| crystal | theory | remark | theoretical insulator band gap [eV] |
|---|---|---|---|
| gallium phosphide–TixZr1−xO2 (x = 0.9) interface | dielectric-dependent PBE0 | a learned potential made the glass; this method failed its lab check | 4.836 |
| amorphous Nd2O3 on monolayer MoSe2 | dielectric-dependent PBE0 | a learned potential made the glass; this method failed its lab check; 4f levels left out | 4.952 |
| SiGe3–La0.6Zr0.4O1.7 interface | dielectric-dependent PBE0 | a learned potential made the glass; this method failed its lab check | 5.549 |
| ML molybdenum disulfide–Lu0.9Al0.1O1.5 interface | dielectric-dependent PBE0 | a learned potential made the glass; this method failed its lab check | 5.723 |
| ML molybdenum disulfide–Zr0.8Er0.2O1.9 interface | dielectric-dependent PBE0 | a learned potential made the glass; this method failed its lab check; 4f levels left out | 5.592 |
| indium phosphide–Ca0.7Si0.3O1.3 interface | dielectric-dependent PBE0 | a learned potential made the glass; this method failed its lab check | 6.337 |
| 4H-SiC–Si0.6B0.4O1.8 interface | dielectric-dependent PBE0 | a learned potential made the glass | 10.394 |
| 4H-SiC–Zr0.8La0.2O1.9 interface | dielectric-dependent PBE0 | a learned potential made the glass | 5.707 |
| gallium nitride–Ho0.6Ta0.4O1.9 interface | dielectric-dependent PBE0 | a learned potential made the glass; 4f levels left out | 5.962 |
| gallium nitride–lanthanum dititanate interface | dielectric-dependent PBE0 | a learned potential made the glass | 5.089 |
| amorphous Ga1O1.29N0.14 on monolayer MoTe2 | dielectric-dependent PBE0 | a learned potential made the glass; this method failed its lab check | 4.289 |
| gallium nitride–La0.7Lu0.3O1.09N0.27 interface | dielectric-dependent PBE0 | a learned potential made the glass | 3.497 |
| gallium nitride–Al0.6Si0.4O1.03N0.44 interface | dielectric-dependent PBE0 | a learned potential made the glass | 6.299 |
| gallium nitride–Al0.9Ga0.1O0.91N0.39 interface | dielectric-dependent PBE0 | a learned potential made the glass | 5.119 |
| amorphous B2O3 on GaAs | dielectric-dependent PBE0 | a learned potential made the glass; this method failed its lab check | 10.384 |
| 4H-SiC–Be0.9Ta0.1O1.15 interface | dielectric-dependent PBE0 | a learned potential made the glass | 7.584 |